Calculated properties

Compound & Space group & System & Theory & Remark & Result \\
\hline
gas-phase dissociative ionization e⁻ + AlH2(nBu) → AlH2⁺ + nBu + 2 e⁻ & - & - & B2GP-PLYP-D3(BJ)//ωB97X-D3(BJ) & not checked against measurements & reaction threshold energy from thermochemistry at 0 K 10.31 eV \\
tetragonal NbAs (niobium arsenide) & I4$_1$md & suspended (001)-oriented film, 1.77 nm in thickness,, non-symmetric slab, 12 layers of atoms, niobium-terminated upper face decorated with ordered nitrogen adatoms (8.3 nm⁻²), at 300 K, current parallel to the more resistive <100> axis in the film plane & r2SCAN & not checked against measurements & ballistic-limit G/W 6.02 G₀/nm; Sharvin conductance per unit area 0.264 ×10¹⁵ S/m²; ballistic conductance per unit area relative to bulk 5.23; relative conductivity σ/σ$_{bulk}$ (constant-τ approximation, same τ for both) 4.11 \\